* Nd2O3 (space group P-3m1), (01-12) surface: r²SCAN surface formation energy 1.06 J/m²
* rhombohedral TlGa$_{3}$F$_{12}$ (space group R-3m, rhombohedral): r²SCAN magnetization M 0.00 μB per atom
* tetragonal Na$_{3}$Ba$_{4}$AgTe$_{4}$F$_{4}$ (space group P-42m, tetragonal): HSE theoretical electronic band gap 3.17 eV
* KY2CuTeSe3 (space group Cmcm): r2SCAN+rVV10 shear elastic modulus 28 GPa, Young's modulus of elasticity 69 GPa
* tetragonal KNaO (space group P4/nmm, tetragonal): r²SCAN magnetization M 0.00 μB per atom
* tetragonal TiPt$_{2}$Cd (space group P4/mmm, tetragonal): r²SCAN bulk elastic modulus 170 GPa
* monoclinic CdIn$_{3}$GeN$_{5}$ (space group P2$_{1}$, monoclinic), (102) surface plane: r²SCAN surface formation energy 1.48 J/m²
* cubic NaScPd$_{2}$ (space group Fm-3m, cubic): r²SCAN heat of formation -0.48 eV per atom
* LiMg14InSeS15 (space group Amm2): HSE theoretical band gap in the presence of spin-orbit coupling 2.79 eV, density ρ 2.97 g/cm3, energy above the lowest-energy combination of other phases 25 meV/atom
* rhombohedral Sc$_{2}$SbAs (space group R-3m, rhombohedral), (10-14) surface plane, slab: large: BEEF-vdW, on RPBE's structures ΔE$_{ads}$ of O* (DFT, BEEF-vdW) -0.46 eV
* orthorhombic Si$_{2}$(CN$_{2}$)N$_{2}$ (space group Aea2, orthorhombic), neutral Si vacancy, Si-rich: r²SCAN formation enthalpy 9.63 eV
* hexagonal Ba$_{5}$Bi$_{3}$ (space group P6$_{3}$/mcm, hexagonal), spin polarization neglected: r2SCAN+rVV10 density ρ 6.14 g/cm3, E$_{coh}$ per atom 3.48 eV per atom, electronic DOS g(E$_{F}$) 0.443 per eV per atom [experiment: Ba5Bi3 (Mn5Si3 type, P63/mcm): density = 6.31 g/cm³ (X-ray diffraction)]
* cubic Mg$_{24}$HgZn$_{7}$O$_{32}$ (space group Pm-3m, cubic): the study of doping limits (r2SCAN, against HSE06's band edges) p-type dopability limit above the valence band edge -0.55 eV, n-type doping limit below the conduction band minimum 2.42 eV
* rhombohedral Ba$_{2}$ScWO$_{6}$ (space group R-3m, rhombohedral): r2SCAN+U heat of formation -3.18 eV per atom
* MnFeCo (space group P21/m), (110) surface: r²SCAN work function 3.80 eV
* tetragonal CuAu$_{2}$O$_{4}$ (space group I4$_{1}$/a, tetragonal): r2SCAN+U+rVV10 heat of formation -0.39 eV per atom
* rhombohedral Hf$_{3}$Au$_{2}$C$_{2}$ (space group R-3m, rhombohedral): r2SCAN, at 300 K with vibrations equilibrium volume at 300 K (r2SCAN + phonons) 15.82 A^3/atom
* trigonal Ba$_{4}$Sr$_{4}$Ca$_{4}$H$_{5}$F$_{19}$ (space group P3m1, trigonal), substitutional Na impurity at the Ca site: derived from HSE06, and from the study of a defect (r2SCAN, against HSE06's band edges) impurity acceptor level depth, measured from the closest band edge 2.26 eV
* tetragonal BaCa$_{7}$Cu$_{8}$N$_{8}$ (space group I-4m2, tetragonal): the study of doping limits (r2SCAN, against HSE06's band edges) p-type dopability limit above the valence band edge -0.48 eV, n-type doping limit below the conduction band minimum -0.83 eV
* rhombohedral Y$_{2}$Te$_{3}$ (space group R-3m, rhombohedral): r2SCAN+rVV10 bulk elastic modulus 27 GPa
* orthorhombic Sr$_{2}$Si$_{5}$N$_{8}$ (space group Pmn2$_{1}$, orthorhombic): r²SCAN bulk elastic modulus 169 GPa
* cerussite (PbCO$_{3}$) (space group Pnma, orthorhombic), substitutional N impurity at the O site: r2SCAN, against HSE06's band edges donor ionization energy ΔE$_{D}$ from the conduction band edge 3.72 eV, acceptor ionisation energy (E$_{A}$ − E$_{V}$) 1.78 eV, depth of the deepest CTL from the closest band edge 1.78 eV
* hexagonal In$_{4}$W$_{6}$N$_{9}$ (space group P-6m2, hexagonal): r2SCAN+rVV10 magnetization M 0.00 μB per atom
* tetragonal KAlSe$_{2}$ (space group I4/mcm, tetragonal), (110) surface plane: r²SCAN (remark: may be polar) surface formation energy 1.02 J/m²